Simulation summary

Within WC, Mg2ScSn (P4/mmm) (-1.2% biaxial strain in the (001) plane) is found to have a lowest optical-branch frequency at the BZ center (negative for an imaginary mode) of 142.4 1/cm.

Al2BP2As (P3m1) (-1% biaxial strain in the (10-10) plane) was studied in evGW0@r²SCAN, where its computed lowest direct band-gap energy E_dir equals 2.280 eV.

Within HSE, GeBi2Se4 (R-3m) (at 0.5 GPa) is found to have a computed lowest direct band-gap energy E_dir of 0.815 eV.

Mg2Ba2O2SeTe (P3m1) was studied in GGA-PBEsol, where its heat of formation equals -2.04 eV/atom.